DFT results

formula  symmetry  method  result
tetragonal Ti-Cr-Cu-Al compound TiCrCu₄Al₂  P4/mmm  r²SCAN  ⟨V_Bader⟩(Ti) 10.0 Å³; ⟨V_Bader⟩(Cr) 11.8 Å³; ⟨V_Bader⟩(Cu) 16.6 Å³; ⟨V_Bader⟩(Al) 9.0 Å³
hexagonal calcium palladium indium silicide (Ca₃PdIn₃Si₂)  P6̄2m  r²SCAN  n(Pd 4d) per atom summed over filled states 9.4; centre of gravity of the occupied Pd 4d states with respect to the Fermi energy -3.03 eV; n(In 5s) per atom summed over filled states 1.2; centre of gravity of the occupied In 5s states with respect to the Fermi energy -5.80 eV; n(In 5p) per atom summed over filled states 2.4; centre of gravity of the occupied In 5p states with respect to the Fermi energy -2.85 eV
monoclinic Sn₃TeSeS  P2₁/m  r2SCAN+rVV10  Pugh's ductility index (B/G) 2.01; longitudinal sound velocity 2.88 km s⁻¹; transverse wave speed c_T 1.57 km s⁻¹; average sound speed v_avg 1.75 km s⁻¹; θ_D 171 K; minimal lattice thermal conductivity (k_min) 0.36 W m-1 K-1
triclinic cobalt gold fluoride (CoAuF₆)  P1̄  r2SCAN+U+rVV10  elastic tensor component C24 6.1 GPa; elastic tensor component C25 -11.3 GPa; elastic tensor component C26 -2.6 GPa; elastic tensor component C34 -12.9 GPa; elastic tensor component C35 14.1 GPa; elastic tensor component C36 -8.6 GPa
Cr6CN2  P-31m  r²SCAN  shortest Cr–N distance 1.98 angstrom; shortest Cr–C distance 1.99 angstrom
orthorhombic aluminum tantalum oxide (AlTaO₄)  Pnc2  HSE06  computed E_g 5.3 eV
Mn3Zn11  Immm  r²SCAN  shear modulus G 52.1 GPa; Young's modulus E 131 GPa; Poisson's ratio (μ) 0.25; theoretical density 7.15 g/cm^3; bulk modulus 88.0 GPa; universal anisotropic index 0.11
monoclinic Na₃Gd(BO₃)₂  P2₁/c  HSE06  computed direct band gap 5.64 eV